Calculated properties

At the r2SCAN+rVV10//rev-vdW-DF2 level, the surface step Ti(C₆H₆)₂* → Ti(C₆H₆)* + C₆H₆* on silicon/titanium-terminated C54-TiSi₂(131), cell axes a < b < c (remark: this method puts whole depositions too far uphill) shows a reaction energy relative to isolated adsorbed species, without coadsorbate interactions of -2.06 eV. According to r2SCAN+rVV10//rev-vdW-DF2, the reaction cyclo[CH(SiI2)CHCHCHCH]* → cyclo[CH(SiI)CHCHCHCH]* + I* on Si-terminated HfSi(210) (axes b < c < a) (remark: not checked against measurements) has a reaction energy relative to isolated adsorbed species, without coadsorbate interactions of -0.30 eV. At the r2SCAN+rVV10//rev-vdW-DF2 level, the formation of MoI₂* and NH₃* from Mo(NH₃)I₂* on the Mo/N-terminated (001) facet of β-phase Mo₂N (remark: this method puts whole depositions too far uphill; the program warned about an electronic state) shows a reaction energy relative to isolated adsorbed species, without coadsorbate interactions of -0.08 eV. At the RPBE//r2SCAN+rVV10 level, the etch step *TaO + *Cl → TaOCl(g) (the Ta is an adatom, and takes Cl from the terrace) on Ta(110) with 0.8×10¹⁴ cm⁻² Cl adsorbed on the terrace (cell area 1.23 nm²) (remark: not checked against measurements) shows an energy change of the surface reaction up to the adsorbed products, without desorption of -0.02 eV. At the rev-vdW-DF2 level, the reaction H2O2* → 2 OH* on Mo(110) precovered with 10.7 O per nm² (1.12 nm² cell) (remark: not checked against measurements; an adsorbed state may be short-lived; the layer has a lower arrangement that the search missed) shows a reaction energy relative to isolated adsorbed species, without coadsorbate interactions of -5.15 eV. According to rev-vdW-DF2, the surface step Si(CH₃)₂(CHCH₂)* → Si(CH₃)₂* + CH₂CH* on aluminum/copper-terminated θ-CuAl₂(101) (remark: not checked against measurements) has a reaction energy relative to isolated adsorbed species, without coadsorbate interactions of 0.13 eV. At the r2SCAN+rVV10 level, the reaction In-O + NH3 → In-NH2 + H-O of one molecule with one In-O bond in amorphous In2O3 (at one 2.16 Å bond picked as typical, with the attacked In bonded to 6 O, and the leaving O to 4 In at angles of 100°, 110° and 127° to the bond) (remark: this method missed its lab check on reaction energies; a learned potential made the glass; other bonds change too; the search is unsure in glasses with a metal) shows a product-state energy with the free molecule plus empty glass as the zero of energy (negative = more stable) of 1.91 eV. According to HSE06-D3(BJ)//r2SCAN+rVV10, the etch step (*N)SiF3 + COF2(g) → *N(COF) + SiF4(g) (COF2 breaking the last Si-N back bond; once the site has reacted with 2 HF; the site also has a dative bond) on β-Si₃N₄(0001) surface with 6.0 NH₂ groups and 6.0 NH groups per nm² (in-plane cell area of 1.50 nm²) (remark: not checked against measurements; other bonds change too; the reference surface relaxed to a lower form) has an E_rxn (non-interacting products minus non-interacting reactants) of -0.89 eV. At the r2SCAN+rVV10 level, the reaction Si-N + H2 → Si-H + H-N of one molecule with one Si-N bond in a-SiCN:H (21 at.% H, Si₄₆N₃₂C₂₆H₂₈) (attack on Si bonded to 4 N, cleaving one typical 1.79 Å bond to N that links 3 Si, at 115° and 124° to that bond) (remark: this method missed its lab check on reaction energies; the glass is a bond-switching model; this glass's gap and easiest reactions may be those of defects) shows a product-state energy with the free molecule plus empty glass as the zero of energy (negative = more stable) of 1.44 eV. According to HSE06-D3(BJ)//r2SCAN+rVV10, the reaction C(CH3)3* → H* + CH2C(CH3)2(g) (β-hydride elimination; the group's β H atom goes to a surface Ga atom that is two bonds from its site) at the two atoms of one dimer (Ga-C(CH3)3 and bare As) on otherwise clean GaAs(001) with the α variant of the centred 4×4 reconstruction (for the centre dimer of a block in a cell of 1.28 nm²) (remark: not checked against measurements; its electronic state is in doubt) has an E_rxn to fully separated products of 1.72 eV and a pre-desorption reaction energy (to adsorbed products) of 0.59 eV. At the optB88-vdW//rev-vdW-DF2 level, the elementary step SiH₂I₂* → SiH₂I* + I* on tetragonal WSi₂(112) (Si termination) with N(CH₃)₂ pre-adsorbed at 4.0 per nm² (A = 1.24 nm²) (remark: not checked against measurements) shows a reaction energy relative to isolated adsorbed species, without coadsorbate interactions of -0.93 eV. At the RPBE//r2SCAN+rVV10 level, the etch step (*O)SiF3 + HF(g) → *OH + SiF4(g) (HF breaking the last Si-O back bond, with a neighbouring group of the surface as the proton's relay; once the site has reacted with 2 HF; the site also has a dative bond to *NH2) on non-crystalline Si₂N₂O with functional groups at areal densities of 1.7 nm⁻² (NH₂), 3.4 nm⁻² (OH) and 3.4 nm⁻² (NH) (Si centre, initial d(Si–F) = 1.64, 1.64, 1.67 Å, d(Si–N) = 1.74 Å, d(Si–O) = 1.77 Å, breaking the bond initially 1.77 Å long, 1.18 nm² cell) (remark: not checked against measurements; its edge-sharing tetrahedra may be unusually reactive; one patch of a glass that a learned potential made; one site of one small amorphous model; other bonds change too; the reference surface relaxed to a lower form; the surface is metastable, as it has a lower form) shows an E_rxn (non-interacting products minus non-interacting reactants) of -1.20 eV and a reaction energy before product desorption (relative to isolated reactants) of -0.86 eV. According to RPBE//rev-vdW-DF2, acetylacetonate release SiCl₃OC(CH₃)(CHC(CH₃)(O))* → acac* + SiCl₃* on mixed Co/Si-terminated CoSi₂(110) (acac: acetylacetonate) (remark: not checked against measurements; a lower, chelated state may have been missed) has a reaction energy relative to isolated adsorbed species, without coadsorbate interactions of -0.63 eV. According to optB88-vdW//rev-vdW-DF2, the formation of SiH₂* and Br* from adsorbed SiH₂Br on (010)-oriented ScSi with Sc/Si surface termination (Miller indices for c < a < b) (remark: not checked against measurements; a bond is so stretched that an adsorbate may be little more than its pieces) has a reaction energy relative to isolated adsorbed species, without coadsorbate interactions of -0.71 eV. At the RPBE//rev-vdW-DF2 level, the reaction Al(CH3CH(CH2)CH3)2(dmap)* → Al(CH3CH(CH2)CH3)2* + dmap* on Al-terminated Ni2Al3(10-11) (dmap: 1-dimethylamino-2-propoxide) (remark: this method puts whole depositions too far uphill) shows a reaction energy relative to isolated adsorbed species, without coadsorbate interactions of -0.40 eV. According to rev-vdW-DF2//r2SCAN+rVV10, the ligand transfer F* + AlCl(CH3)2 → Cl* + AlF(CH3)2, which hands Cl to a top In atom (originally bonded to 6 F; already with 1 Cl in place of as many F) on InF3(01-12) (1.17 nm² cell) (remark: not checked against measurements; other bonds change too) has an E(separated products) − E(most strongly bound state found) of 2.09 eV.